Simulation summary

Compound	Symmetry	System	Method	Remark	Enthalpy difference with respect to the rutile structure [meV/atom]
trigonal silica	P3_221, no. 154	at 9 GPa	PBE+D3(BJ)	doubtful: it includes the strain energy of another functional's geometry	150.1